Simulation summary

| Crystal | Space group | Case | Theory | Remark | Result |
|---|---|---|---|---|---|
| CdTe | F-43m | slip by 1/6[11-2] on (111), in the glide set | HSE06 on r2SCAN geometries | not checked against measurements | unstable stacking fault energy (relaxed only along the normal) 492 mJ/m²; fault energy after the whole slip (relaxed only along the normal) 10.9 mJ/m² |
| gaseous ZrCl2(OH) | - | name: dichloro(hydroxo)zirconium | ωB97M-V//ωB97X-D3(BJ) | not checked against measurements | vertical ionization energy 7.60 eV; adiabatic ionization energy 7.40 eV; vertical electron affinity 0.87 eV; adiabatic electron affinity 1.00 eV; anion vertical detachment energy 1.25 eV |
| an isolated pair of neutral B and Ba atoms | - | lowest electronic state found, head-on collision, by centre-of-mass energy | scalar-relativistic CCSD(T) | not checked against measurements | distance of closest approach (at 1 eV) 1.924 Å; distance of closest approach (at 3 eV) 1.729 Å; distance of closest approach (at 10 eV) 1.451 Å; distance of closest approach (at 30 eV) 1.186 Å; distance of closest approach (at 100 eV) 0.891 Å; distance of closest approach (at 300 eV) 0.637 Å |
| SiH2F2* → SiH2F* + F* on the Si-terminated CoSi2(111) surface | - | - | RPBE//rev-vdW-DF2 | not checked against measurements | reaction energy (each species adsorbed separately) -0.15 eV |